Simulation summary

solid Fe2(CO)6(S2), molecular crystal, space group P-1, 2 formula units per primitive cell; r²SCAN-D4//rev-vdW-DF2 (remark: the same calculation in rev-vdW-DF2 missed its lab check on differences between like compounds); static sublimation energy (no vibrations): 87.0 kJ/mol; sublimation enthalpy at 298 K: 82.2 kJ/mol; D4 dispersion part of the static sublimation energy: 54.7 kJ/mol
hydroxylated alpha-phase Al₂O₃ (0001) with 15.3 × 10¹⁴ bridging OH groups per cm², Br atom (in Br3Hf; bonded to Hf; accepting an H bond from O; Br-Hf 2.61 Å) of the adsorbed product of the step O-H* + HfBr4 → O-HfBr3* + HBr, coverage 0.73 per nm²; r²SCAN ΔSCF on r²SCAN+rVV10 geometries (remark: not checked against measurements; the product may have lower forms); core-level Br 3d5/2 binding-energy shift (relative to Br bonded to Hf in gaseous HfBr4): -3.48 eV; initial-state part of the Br 3d5/2 shift (relative to Br bonded to Hf in gaseous HfBr4): -2.71 eV; final-state (screening) part of the Br 3d5/2 shift (relative to Br bonded to Hf in gaseous HfBr4): -0.77 eV
gas-phase dissociation Al2Me6 → AlMe3 + AlMe3; ωB97M-V//ωB97X-D3(BJ) (remark: not checked against measurements); bond dissociation energy at 0 K: 0.85 eV
three-layer MoSe₂/WSe₂/MoSe₂ van der Waals heterostructure with the bottom-to-top stacking sequence AbA CaC AbA, sites lettered from the bottom, anions in capitals, strained to a common lattice; rev-vdW-DF2 (remark: not checked against measurements); lattice constant: 3.296 Å; interlayer binding energy (per interface): 22.48 meV/Å²; electrostatic potential step (vacuum above minus below): 0.0 mV; out-of-plane 2D polarization (positive upward): 0.000 pC/m
Ga₀.₇₅Sc₀.₂₅N:Gd (8.33 cat%), layered hexagonal structure with the layers fixed flat, stress-free, one quasi-random Ga32Sc12Gd4N48 cell; r2SCAN (remark: not checked against measurements); lattice constant a: 3.480 Å; lattice constant c: 4.655 Å
neutral Ni atom interacting with a neutral Se atom in vacuum, lowest electronic state found, spin-unrestricted; scalar-relativistic r²SCAN; expectation value of S² (0.6 Å apart): 0.00; expectation value of S² (0.7 Å apart): 0.00; expectation value of S² (0.8 Å apart): 0.00; expectation value of S² (0.9 Å apart): 0.00; expectation value of S² (1 Å apart): 0.00; expectation value of S² (1.1 Å apart): 2.01
Σ37 (743)[-111] symmetric tilt grain boundary in bcc Ta; LAK + Landauer transport (remark: the same calculation in r2SCAN missed its lab check; may include another fault beside the boundary; may depend on the cell's size; the boundary changed form in its last relaxation); specific resistance: 0.609 fΩ m²; mean electron reflection probability: 50.0 %; Landauer conductance per area: 0.8216 ×10¹⁵ S/m²
otherwise hydrogen-covered germanium (110) face, band of the rock of GeH3 bonded to Ge (2 modes per cell) at the reacting site after the step GeH4(g) → GeH3* + H* (at two bonded surface atoms (bare Ge and bare Ge)), 1.4 nm² cell; r²SCAN+rVV10 (remark: the product may have lower forms); harmonic wavenumber of the band's lowest mode: 454 cm-1; harmonic wavenumber of the band's highest mode: 463 cm-1
cleavage of the Si–Sn bond by aqueous HF₂⁻ in the SiF₃-SnH₃ cluster model of SiGeSn, 3 further explicit waters, etchant at 1 mol/L, associative path; ωB97M-V/C-PCM//B3LYP-D4 (remark: this method missed its lab check; rough, as its top isn't a saddle); Gibbs energy barrier at 25 °C (largest rise from the reactants or any minimum reached first): 30.0 kJ/mol; log10 of the Eyring rate per bond in s⁻¹ (25 °C, 1 mol/L of etchant): 7.5
an O vacancy holding one H in amorphous In-Ga-Zn oxide (In:Ga:Zn = 1:3:2), Fermi level at the conduction band minimum, against ½O2 and ½H2; HSE06 (remark: a learned potential made the glass; not checked against measurements); standard deviation over sites of the formation energy (charge +1): 0.47 eV
amorphous SiOCN network in which 11% of the atoms are hydrogen (simulation cell Si₄₀O₄₀N₁₈C₁₀H₁₄), reaction Si-O + HF → Si-F + H-O of one molecule with one Si-O bond, at one 1.64 Å bond picked for a low product, with the attacked Si bonded to 3 O and 1 C, and the leaving O to 2 Si at an angle of 144° to the bond; PBE0-D3(BJ) on r²SCAN+rVV10 geometries (remark: barely checked against measurements; the glass is a bond-switching model; probably about 0.2 eV too low, to judge by coupled cluster on molecules); transition-state energy (relative to the free gas and the empty glass): 1.05 eV; activation barrier (from the molecule's lowest state beside the bond): 0.55 eV
aqueous cleavage of the Ga-O bond of Ga(OH)2(H2O)-OSn(OH)3 (a cluster model of an oxide of In, Ga, Zn or Sn, such as IGZO or ITO) by HF2⁻, 3 further explicit waters, etchant at 1 mol/L, a path on which the metal first binds the new group; r²SCAN-D4/SMD//B3LYP-D4 (remark: this method missed its lab check; includes the metal's uptake of water; the metal may hold too few waters; forms with a further bridge, which can be much lower, were left out); Gibbs energy of the reactant complex relative to the separated reactants (25 °C): -82.5 kJ/mol; Gibbs energy of the first transition state relative to the separated reactants (Ga-F forms and H transfer, 25 °C): -74.5 kJ/mol; Gibbs energy of the intermediate relative to the separated reactants (with the bond whole and a new group other than water on the metal, 25 °C): -94.7 kJ/mol; Gibbs energy of the second transition state relative to the separated reactants (Ga-O breaks, 25 °C): -77.3 kJ/mol; Gibbs energy of the product complex relative to the separated reactants (25 °C): -104.5 kJ/mol
initially clean W(110) after adsorption of 21.2 F atoms per nm², reaction HF(g) → F(surface) + 1/2 H2(g), 0.85 nm² cell; rev-vdW-DF2//r²SCAN+rVV10 (remark: r2SCAN+rVV10 missed its lab check; a rebuilt layer, which a real surface needn't reach); mean reaction energy (from zero up to this coverage): -0.92 eV
SiO₂ (amorphous), reaction Si-O + H2S → Si-SH + H-O of one molecule with one Si-O bond, at one 1.62 Å bond picked as typical, with the attacked Si bonded to 4 O, and the leaving O to 2 Si at an angle of 142° to the bond, with the molecule beside it, before it reacts; r²SCAN+rVV10 (remark: a learned potential made the glass); distance from the attacked Si to the leaving O: 1.62 Å; distance from the attacked Si to the molecule's S: 3.94 Å; distance from the molecule's S to the transferred H: 1.34 Å; distance from the leaving O to the transferred H: 3.71 Å
bulk LaF3 (P-3c1), etch reaction LaF3(s) + Hacnac(g) → LaF2(acnac)(g) + HF(g) (acnac = 4-iminopent-2-en-2-olate); ωB97M-V//r²SCAN+rVV10 (remark: only r2SCAN+rVV10 has a lab check's verdict); overall reaction energy per atom removed: 4.64 eV
Mg in place of Al at the 180° domain wall on (10-10) in wurtzite AlN, the zigzag inversion boundary IDB*, charge -1, one defect per 185 Å² of wall, wall moving held flat; HSE06 on r²SCAN+rVV10 geometries (remark: not checked against measurements; uncorrected for its images' field, which can attract the wall); barrier for the wall to step through the defect (easier direction): 5.597 eV; barrier for the wall to step through the defect (harder direction): 5.799 eV; highest overall climb for the wall to pass the defect (easier direction): 6.030 eV; highest overall climb for the wall to pass the defect (harder direction): 6.030 eV